DFT results

crystal; case; method; min. nonbonded d(Br···Al), Br in adsorbate, Al in surface [angstrom]; largest Δd(Br-Br) on adsorption [angstrom]
adsorbed Br2 on a fluorinated α-Al2O3 (0001) surface carrying 15.3 bridging F atoms per nm²; adsorbed without dissociation, 0.73/nm²; r2SCAN+rVV10; 3.98; 0.001